Formula; Symmetry; Case; Method; Remark; Result; lab value
Li₂TaNbO₆; C2, monoclinic; -; LAK; doubtful; harmonic mean of the directional hole effective masses 1.461 m_0; -
Sn₃S₄Se₂; -; two-dimensional crystal, uniaxial ΔL/L_0 = -0.75% along the in-plane direction orthogonal to a shortest lattice vector; PBE+D3; -; harmonic mean of the directional hole effective masses 0.410 m_0; -
CdZn4SSe4; Imm2; -; DFT (PBE); -; harmonic mean of the directional hole effective masses 0.277 m_0; -
NaCl-type barium monosulfide; -; -; GLLB-SC; -; harmonic mean of the directional hole effective masses 0.699 m_0; -
LaScBr₄Cl₂; Pm, monoclinic; [001] axis strained uniaxially by +1.5%; DFT (PBEsol); doubtful: it relaxed to a cell whose proportions differ from the given one's by over 8%; "harmonic mean of the directional hole effective masses 1.738 m_0; E(ε) − E(0) 0.177 meV atom⁻¹; applied uniaxial stress (σ > 0 for tension) 0.124 GPa"; -
TiSSe; -; two-dimensional crystal; DFT (r2SCAN); doubtful; harmonic mean of the directional hole effective masses 0.772 m_0; -
Li₂SrSnS₄; I-42m, tetragonal; [100] axis strained uniaxially by +2.4%; DFT (PBEsol); -; "harmonic mean of the directional hole effective masses 0.757 m_0; E(ε) − E(0) 2.534 meV atom⁻¹; applied uniaxial stress (σ > 0 for tension) 1.553 GPa"; -
Sn3GeO8; C2/m; +3% biaxial strain in the (010) plane; DFT (LDA); -; harmonic mean of the directional hole effective masses 1.624 m_0; -
CuAsPCl; P3m1; -; DFT (LDA); doubtful: the gap is so narrow that the bands may be inverted; harmonic mean of the directional hole effective masses 0.583 m_0; -
titanium(IV) oxide-II; -; biaxial ε_∥ = +3%, (010) plane; DFT (PBE); -; "harmonic mean of the directional hole effective masses 1.495 m_0; E(ε) − E(0) 19.96 meV atom⁻¹; ⟨σ_∥⟩ (tension positive) 10.30 GPa"; unstrained TiO2 (anatase, I41/amd): hole mass 0.8 m_e (298 K)
Zn₃GaAlO₆; R3m, rhombohedral; -; DFT (PBE); -; harmonic mean of the directional hole effective masses 1.154 m_0; -
HgGaAlO₄; R3m, rhombohedral; -; DFT (PBEsol); doubtful; harmonic mean of the directional hole effective masses 0.757 m_0; -
Zn₄S₃O; Cm, monoclinic; biaxial ε_∥ = +1.2%, (010) plane; PBE+D3(BJ); -; "harmonic mean of the directional hole effective masses 0.385 m_0; E(ε) − E(0) 2.058 meV atom⁻¹; ⟨σ_∥⟩ (tension positive) 1.680 GPa"; -
GaSe (gallium monoselenide); -; two-dimensional crystal; DFT (LDA); doubtful; harmonic mean of the directional hole effective masses 3.175 m_0; -
TlAu7O4; C2/m; -; DFT (PBEsol); -; harmonic mean of the directional hole effective masses 0.260 m_0; -
GeSi₂; P-3m1, trigonal; +2% biaxial strain parallel to (0001), zero out-of-plane strain; DFT (PBEsol); -; "harmonic mean of the directional hole effective masses 0.212 m_0; E(ε) − E(0) 10.69 meV atom⁻¹; ⟨σ_∥⟩ (tension positive) 4.001 GPa"; -
BaSrZrSnO₆; Pmmm, orthorhombic; -; DFT (LDA); doubtful; harmonic mean of the directional hole effective masses 1.108 m_0; -
GeTiO3; Pm-3m; -; AM05; doubtful; harmonic mean of the directional hole effective masses 1.478 m_0; -
RbCuMnS₂; I-4m2, tetragonal; biaxial ε_∥ = +1%, (100) plane; vdW-DF-cx; -; "harmonic mean of the directional hole effective masses 1.150 m_0; maximum local spin moment 3.744 μ_B"; -
K₂ZnF₂Cl₂; I4/mmm, tetragonal; -; DFT (PBEsol); -; harmonic mean of the directional hole effective masses 0.868 m_0; -
ordered Mg₀.₅Zn₀.₅Cl₂; C2/m, monoclinic; biaxial ε_∥ = -0.8%, (100) plane; PBE+D3(BJ); doubtful; harmonic mean of the directional hole effective masses 1.337 m_0; -
Cs₂Pt₃S₂Se₂; Fmm2, orthorhombic; -; LAK; -; harmonic mean of the directional hole effective masses 0.992 m_0; -
Pb₂TiSnO₆; Amm2, orthorhombic; +6.75% shear deformation between [001] and [010]; DFT (PBE); doubtful; harmonic mean of the directional hole effective masses 0.761 m_0; -
WMo3S8; P-6m2; -; PBE+D3(BJ); -; "harmonic mean of the directional hole effective masses 0.722 m_0; VRH shear modulus G 46.68 GPa; E_Hill 112.5 GPa; stiffness matrix element C11 237.6 GPa; stiffness matrix element C12 54.75 GPa"; -